Task: estimate the LAK on r2SCAN geometries result for a Zn atom (bonded to 4 O; 3.36 Å from the defect) at interstitial H (charge +1; as a hydroxyl; nearest metals In at 2.6 Å, In at 2.6 Å, Ga at 2.8 Å, Zn at 3.4 Å and In at 3.5 Å) in amorphous InGaZnO4 of low density (4.75 g/cm³) (remark: such values missed their lab check; a learned potential made the glass).
Answer: quadrupole coupling C_Q of ⁶⁷Zn 11.0 MHz

Q: What does r2SCAN-D4/SMD//B3LYP-D4 give for hydrolytic Si–O bond scission by water alone in aqueous Si(OH)$_3$-OHf(OH)$_3$ (a molecular model of hafnium silicate) (extra explicit H2O: 3, medium: pure water, path: associative, not the lowest found) (remark: this method missed its lab check; the metal has fewer neighbors than in many solids, so may react far more easily than its film; the metal may hold too few waters; forms with a further bridge, which can be much lower, were left out)?
A: The Gibbs energy barrier at 25 °C (largest rise from the reactants or any minimum reached first) is 84.8 kJ/mol.